Calculated properties

WC predicts that triclinic Sc₂TaNbO₈ (No. 1) (remark: doubtful: it includes the strain energy of another functional's geometry) has an E − E(P2 order, 75% unlike pairs) of 34.81 meV/atom.